HSE predicts that Hg3Mg5S5Se3 (P3m1) has a calculated minimum direct band gap of 1.152 eV.

r²SCAN gives ordered GaAs0.6Sb0.4 (R3m) a lowest zone-center optical phonon frequency (negative if imaginary) of 37.84 1/cm, a lattice thermal conductivity at 300 K, averaged over x, y and z of 21.10 W/m-K, a κ_L (⊥ c, 300 K) of 23.67 W/m-K and an isotropic average of the lattice thermal conductivity tensor at 300 K in the absence of isotopic disorder of 21.58 W/m-K.

r²SCAN gives CuPd2V (P4/mmm) a V/N of 13.6 Å³ per atom.

GGA-PBEsol predicts that ordered Cs0.5Rb1.5Te0.5Se0.5 (I2_12_12_1) has an ε_∞ (isotropic average) of 3.534 and a long-wavelength index of refraction (isotropic average) of 1.880.

r²SCAN gives Cu3Au-type Cu3Pt (at 3 GPa) an average DOS within approximately ±0.2 eV of the Fermi level of 0.449 states/eV per atom.

GGA-PBEsol predicts that In3Pd2 (P-3m1) has a V/N of 19.6 Å³ per atom.

MACE-MPA-0 (machine-learned potential) gives CsCuK4O2S (P4/mmm) a bulk modulus B_0 of 21 GPa.

GW (G0W0@HSE06) predicts that In5AlP4As2 (P3m1) (+2.4% biaxial strain in the (0001) plane) has a calculated minimum direct band gap of 1.287 eV.